Computed values

rVV10 predicts that monoclinic TiVS3Se [Pm, no. 6] has a formation energy of -1.11 eV per atom.
HSE06+BSE predicts that tetragonal BaPbAl4S8 [P422, no. 89] has a refractive index at 589 nm with excitons of 2.608.